| crystal | space group | system | functional | result |
|---|---|---|---|---|
| CoPt2Cu | No. 166 | - | PET-OMat-S (machine-learned potential) | B_0 197 GPa |
| HfZrAg | I4mm | - | PBEsol | lowest ω_opt(Γ) (< 0 if imaginary) 111.8 cm-1 |
| Ti3InO | No. 63 | neutral Ti_In defect, relative to the pure elements, supercell of 30 atoms | PBEsol | energy of formation 0.7 eV |
| Au2Cu | - | (001) slab, about 11 Å thick, with silver in place of the outermost gold | HISS | work function Φ 4.2 eV |